Simulation summary

We ran rev-vdW-DF2 on the reaction CH3C(C)CH* → CH2C(C)CH* + H* on Al/Cu-terminated θ-CuAl2(101) (remark: this method missed its lab check) and found that its activation barrier relative to the adsorbed reactant is 1.44 eV. When the reaction Ni(iPr-amd)2* → Ni(iPr-amd)* + iPr-amd* on Al-terminated Ni2Al3(10-11) (iPr-amd: N,N'-diisopropylacetamidinate) is calculated with r2SCAN+rVV10//rev-vdW-DF2 (remark: the same calculation in rev-vdW-DF2 missed its lab check), the activation barrier relative to the adsorbed reactant is 0.67 eV and the transition-state energy relative to the gas-phase reactant is -4.58 eV.